DFT results

monoclinic ZrO$_{2}$, magnesium on the zirconium site, net spin 0 μB at charge 0 and 1 μB at charge -1 by DD-r²SCAN (remark: one charge is never the lowest (negative U); one vibration describes it poorly; the carrier changes its orbital on the way; the host also self-traps holes; from an extrapolated curve; such barriers missed their lab check, and real ones can be far lower) => Marcus capture barrier (hole capture at charge -1) 0.19 eV